| compound | space group | case | functional | remark | result |
|---|---|---|---|---|---|
| the reaction Ru(acac)3(g) + 9 HCOOH(g) → Ru(s) + 24 CO(g) + 39/2 H2(g) | - | acac: acetylacetonate | rev-vdW-DF2 | this method missed its lab check, putting depositions too far uphill | reaction energy (electronic) 31.27 eV; reaction free energy at 200 °C with each gas at 1 bar 3.59 eV; reaction free energy at 300 °C with each gas at 1 bar -1.07 eV; reaction free energy at 400 °C with each gas at 1 bar -5.76 eV |
| amorphous MoO$_{3}$ surface (4.1 OH nm⁻²) representing the native oxide on Mo relative to the amorphous SiO$_{2}$ surface (4.1 OH nm⁻²) | - | initial uptake of tetrakis(dimethylamido)molybdenum with no inhibitor, precursor gas at 10 Pa | transition-state theory on r2SCAN+rVV10 (no better than guessing on published processes) | this method missed its lab check on sticking probabilities; first steps on ideal surfaces, not a film's selectivity; one patch of a glass that a learned potential made; the slab has a lower form; this approach missed its lab check on selectivity; uptake on SiO2 may be too high; uptake on oxidised Mo may be too high | decimal log of the ratio of uptake rates on oxidized Mo and on SiO$_{2}$ at 150 °C 0.0; decimal log of the ratio of uptake rates on oxidized Mo and on SiO$_{2}$ at 250 °C 0.0; decimal log of the ratio of uptake rates on oxidized Mo and on SiO$_{2}$ at 350 °C 0.0 |
| amorphous InGaZnO$_{4}$ with a low mass density of 5.53 g cm⁻³ | - | Zn atom (bonded to 4 O and 1 H; to 5 O without the defect; 1.84 Å from the defect) at an O vacancy holding one H (charge -1; as H on metal; the missing O was bonded to 1 In, 1 Ga and 1 Zn; nearest metals Ga at 1.8 Å, Zn at 1.9 Å, In at 2.6 Å, Ga at 2.8 Å and Ga at 3.4 Å) | LAK on r2SCAN geometries | such values missed their lab check; a learned potential made the glass; metals trap two of the electrons, and in HSE06 such forms are almost never as stable as charge +1 | C_Q(⁶⁷Zn) 23.6 MHz |
| bare Rh(111) | - | surface Rh atom (bonded to H and 9 Rh, and to C and Co of the adsorbate; 0.1 Å above the adsorbate-free surface's top heavy atom) beside reacted dicobalt hexacarbonyl tert-butylacetylene (split into C10H10Co2O4 (on Rh) and 2 × CO (on Rh)), coverage 1.01 per nm² | r2SCAN on r2SCAN+rVV10 geometries | other products may be lower | atoms-in-molecules (AIM) charge on Rh in the ground state 0.03 e; Q$_{Bader}$ of Rh (final state, incl. core-hole charge) -0.09 e |
| non-crystalline silicon oxycarbide containing 9 atom % C but no H (simulation cell Si$_{42}$C$_{10}$O$_{64}$) | - | reaction Si-C + NH3 → Si-NH2 + H-C of one molecule with one Si-C bond, at one 1.97 Å bond picked as typical, with the attacked Si bonded to 3 O and 1 C, and the leaving C to 4 Si at angles of 100°, 110° and 111° to the bond, with the molecule beside it, before it reacts | r2SCAN+rVV10 | the glass is a bond-switching model; other bonds change too | separation between the Si under attack and the departing C 1.97 Å; distance between the attacked Si and the N of the molecule 4.88 Å; distance between the attacking molecule's nitrogen and the transferring hydrogen 1.01 Å; r(leaving C···transferred H) 4.59 Å |
| baddeleyite-type HfO$_{2}$ | - | Li-on-Hf substitution (LiHf) | DD-RSH-CAM | - | highest stable charge state 1 e; lowest stable charge state -3 e |
| aqueous reaction Si(CH3)3(NHSi(OH)3) + H3PO4 → Si(CH3)3(NH2) + Si(OH)3(OP(O)(OH)2) | - | purely implicit solvation in pure water, undissociated molecules at 1 M | ωB97M-V/C-PCM//B3LYP-D4 | checked against only a few measurements | ΔG$_{rxn}$ at 25 °C -35.7 kJ mol⁻¹ |
| substitutional C on the Se site in freestanding 1T-ZrSe$_{2}$ monolayer | - | - | r2SCAN+rVV10 | one charge is never the lowest in HSE06 (negative U); such values missed their lab check | (2+/+) thermodynamic transition level above the valence band edge -0.02 eV; (2+/+) thermodynamic transition level below the conduction band edge 0.86 eV; defect level ε(+2/+1) with respect to the vacuum level -6.01 eV |
| gaseous Hf(tBu)Cl3⁺ | - | doublet, cation of: (tert-butyl)trichlorohafnium | ωB97X-D3(BJ) | - | Hf partial atomic charge (Hirshfeld) 0.69 e; Hirshfeld charge on the tert-butyl group 0.60 e; Hirshfeld charge on each Cl atom -0.10 e; Hirshfeld spin population on the Hf atom 0.17; Hirshfeld spin population on the tert-butyl ligand 0.80; lowest Hirshfeld spin population on a single Cl atom 0.00 |
| CH$_{2}$CHCCH surface species on NiSi(010) with Ni and Si in the outermost layer (axis lengths b < a < c) | - | - | rev-vdW-DF2 | this method missed its lab check on binding energies | harmonic ΔG$_{ads}$ at 200 °C, 10 Pa -1.94 eV; harmonic ΔG$_{ads}$ at 300 °C, 10 Pa -1.63 eV; harmonic ΔG$_{ads}$ at 400 °C, 10 Pa -1.32 eV |
| amorphous ternary oxide containing indium and gallium in a mole ratio of 3 to 1 | - | O atom (bonded to 3 In and 1 Ga; 3.67 Å from the defect) at interstitial H (charge -1; as a hydroxyl; nearest metals In at 2.6 Å, In at 2.7 Å, In at 2.8 Å, In at 2.9 Å and In at 3.1 Å) | DFT (r2SCAN) | not checked against measurements; a learned potential made the glass; it may ionize in a larger cell; metals trap two of the electrons, and in HSE06 such forms are almost never as stable as charge +1; without the cell's charged background, about 0.2 eV higher per unit of positive charge; with the core hole its sign may differ | initial-state ΔBE(O 1s) vs. the O mean in the defect-free film 0.15 eV; initial-state contribution to the O 1s binding energy shift, referenced to the same atom with no defect present -0.17 eV |
| F$_{2}$/Ge(100)-(2×1)-Cl (one Cl bonded to each dimer atom) | - | not dissociated, surface concentration 0.78E14 cm-2 | rev-vdW-DF2//r2SCAN+rVV10 | not checked against measurements; at best metastable, as a reacted form is lower in r2SCAN+rVV10 | adsorption energy (negative if bound) -0.13 eV |
| amorphous SiO2 with 4.1 OH per nm² | - | reaction O-H* + Ge2H6 → O-GeH2(GeH3)* + H2, 1.45 nm² cell, gas at 10 Pa | transition-state theory on r2SCAN+rVV10 | not checked against measurements; one patch of a glass that a learned potential made; the slab has a lower form | log10 of the prefactor of desorption of the gaseous product in s⁻¹ at 250 °C 12.0; log10 of the desorption rate constant of the gaseous product in s⁻¹ at 250 °C 12.8 |
| Au2TiAl | Fm-3m | averaged over orientations, single crystal with fully diffuse surfaces | RPBE + a Boltzmann size-effect model | not checked against measurements; its bulk resistivity comes from a calculation that missed its lab check; the lattice has imaginary phonons at 295 K in one or more functionals | line resistivity at 295 K (5 nm CD, aspect ratio 1) 76.3 μΩ-cm; line resistivity at 295 K (10 nm CD, aspect ratio 1) 63.2 μΩ-cm; line resistivity at 295 K (20 nm CD, aspect ratio 1) 57.1 μΩ-cm; line resistivity at 295 K (50 nm CD, aspect ratio 1) 53.7 μΩ-cm |
| Ba atom dissolved interstitially in amorphous Si$_{3}$N$_{4}$ | - | in the 0 charge state, mean over the most stable site of each cell | DFT (r2SCAN) | a learned potential made the glass; the guest binds to a flaw of the glass in some cells | Ba Bader charge 1.50 e; total magnetisation 0 Bohr magnetons |
| InMe3 adsorbed on amorphous Si3N4 with 4.3 NH2 and 4.3 NH per nm² | - | coverage 0.86 per nm², reacted: split into InC2H6 (on N) and CH3 (on Si), 1 In-C bond opened | HSE06-D3//r2SCAN+rVV10 | not checked against measurements; one small patch, and a learned potential made the glass; the surface is metastable, as it has a lower form; other products may be lower | reactive adsorption energy from the gas (negative if exothermic) -2.53 eV |
| hydrogenated amorphous SiCN with 21 atomic percent hydrogen (simulated as Si$_{46}$N$_{32}$C$_{26}$H$_{28}$) | - | one Cl2 molecule, min.-energy site, 1 cell, d(center–nearest atom) = 1.77 Å in pristine glass, min. contact d(Cl···H) = 1.93 Å | PBE0-D3(BJ) on r2SCAN+rVV10 geometries | not checked against measurements; the glass is a bond-switching model; for the intact gas, which may also react with the glass | E$_{sol}$ (vs. free gas, < 0 if bound) 0.80 eV |
| amorphous mixed oxide of indium, gallium and zinc in the atomic proportions 1:1:4 | - | metal atom (of those within 4 Å) whose 1s level changes most at interstitial H (charge +1) | HSE06 on r2SCAN geometries | such values missed their lab check; a learned potential made the glass; some sites include a lasting rearrangement of the glass | site-averaged magnitude of the ⁶⁷Zn NMR quadrupolar coupling C_Q (8 such Zn sites) 24.8 MHz; minimum magnitude of the ⁶⁷Zn quadrupolar coupling constant C_Q over 8 sites where that atom is Zn 7.3 MHz; max abs(C_Q) of ⁶⁷Zn over 8 sites where the atom is Zn 57.3 MHz; ⁶⁷Zn NQCC (C_Q) magnitude scatter (1σ, N = 8 Zn sites) 15.2 MHz |
| gaseous Mo(CO)4(NMe3)⁺ | - | doublet, rearranged, cation of: tetracarbonyl(trimethylamine)molybdenum | ωB97X-D3(BJ) | - | ZPVE 4.267 eV |
| pseudomorphic Nb on Ag(111) | - | - | DFT (PBEsol) | the same calculation in r2SCAN+rVV10 missed its lab check on wetting | formation energy per atom of monolayer 1 relative to the unstrained bulk metal (negative = wetting) 1.12 eV; layer 2 addition energy per atom, relative to the equilibrium bulk metal -0.06 eV; layer 3 addition energy per atom, relative to the equilibrium bulk metal 0.14 eV; surface energy change Δγ at 1 ML, with the film metal referenced to its bulk 2.51 J m-2; energy change per atom on swapping the first monolayer with the substrate's outermost layer -0.54 eV |
| unsupported (101) nanosheet comprising 6 cationic layers of orthorhombic Pca21-ZrO$_{2}$ | - | polarization along c, per 37 Å² cell: 3 H$_{2}$O on each side, 1 H⁺ removed from the positive side and added to the negative side | r2SCAN+rVV10 | not checked against measurements | ⟨M–O⟩ bond length of 3-coordinated O at the negative polar (P⁻) termination 2.12 Å; mean QTAIM charge of O coordinated by 3 cations at the negative-polarization surface -1.31 e; mean bond distance of OH with 1 neighboring cation at the surface with negative polarization charge 2.15 Å; average Bader charge q$_{B}$ of OH attached to 1 cation on the negatively polarised face -0.71 e; mean bond length ⟨d⟩ between OH and its 2 cation neighbours on the face with negative bound charge 2.24 Å; ⟨q$_{Bader}$⟩ for OH coordinated by 2 cations on the negative polar face -0.71 e |
| reactant complex of the gas-phase ligand exchange MoH2Cp2 + Al(CH3)3 → MoH(CH3)Cp2 + AlH(CH3)2 | - | in the singlet electronic state | PBE0-D3(BJ)//ωB97X-D3(BJ) | not checked against measurements | enthalpy relative to the separated reactants at 298 K -74.1 kJ mol⁻¹ |
| the reaction ring-C6* → chain-C6* on Mo(110) | - | chain-C6: a chain of bare carbon atoms, ring-C6: a ring of bare carbon atoms | r2SCAN+rVV10//rev-vdW-DF2 | the same calculation in rev-vdW-DF2 missed its lab check; the saddle has no imaginary mode on a rigid slab; the barrier may be too low, as DFT didn't follow the whole path | activation energy (E$_{a}$) relative to the adsorbed reactant state 0.79 eV |
| Si(100)-2×1:H, with a single H on every dimer atom | - | reaction Si-H* + AcOH → Si-OAc* + H2 (AcOH = acetic acid), 10 Pa gas pressure, 1.18 nm² cell | transition-state theory on r2SCAN+rVV10 | not checked against measurements | log10 of the prefactor of desorption of the gaseous product in s⁻¹ at 250 °C 12.4; log10 of the desorption rate constant of the gaseous product in s⁻¹ at 250 °C 12.8 |